r2SCAN meta-GGA predicts that Ba2Au6GaSi (space group Fm-3m) has a states at the Fermi level per eV per atom of its element (Ba 5d) of 0.36, a states at the Fermi level per eV per atom of its element (Au 5d) of 0.028, a states at the Fermi level per eV per atom of its element (Ga 4s) of 0.055, a states at the Fermi level per eV per atom of its element (Ga 4p) of 0.19 and a states at the Fermi level per eV per atom of its element (Si 3p) of 0.16.
r²SCAN+U gives BaMg30NiO32 (space group P4/mmm) a field gradient Vzz (Ba) of 2.98 ×10²¹ V/m², a field gradient's asymmetry (Ba) of 0.00, a quadrupole coupling size (Ba) of 17.0 MHz, a highest NQR line (Ba) of 8.50 MHz, a field gradient Vzz (Ni) of -15.1 ×10²¹ V/m² and a field gradient's asymmetry (Ni) of 0.00.
r2SCAN meta-GGA gives YCoSi2 (space group Cmcm) a field gradient Vzz (Y) of 3.75 ×10²¹ V/m², a field gradient's asymmetry (Y) of 0.23, a field gradient Vzz (Co) of -0.73 ×10²¹ V/m², a field gradient's asymmetry (Co) of 0.43, a quadrupole coupling size (Co) of 7.46 MHz and a highest NQR line (Co) of 1.57 MHz.
r2SCAN meta-GGA gives Y8PSe3S4 (space group R-3m) a wavelength (dip in reflectance) of 420 nm and a reflectance (dip in reflectance) of 10 %.
r2SCAN meta-GGA predicts that Sm3Ir2Si2 (space group Cmcm) has an absorption of a small sphere in water (400 to 700 nm) of 15 μm²/μm³ and an absorption of a small sphere in water (700 to 1350 nm) of 5.6 μm²/μm³.
r2SCAN meta-GGA gives AgP3O9 (space group C2221) a largest spin moment within a sphere of 0.72 μB and a best other order less best altermagnet of -77 meV per magnetic atom.
r2SCAN meta-GGA predicts that PdAgAu2 (space group P4/mmm) has a resistivity times mean free path along worst axis of 12.2 ×10⁻¹⁶ Ω m².
r2SCAN meta-GGA predicts that Pd2Pt7GaSb2 (space group Cmmm) has a colour CIELAB (L*) of 83, a colour CIELAB (a*) of 0.00, a colour CIELAB (b*) of 1 and a colour CIELAB (C*) of 1.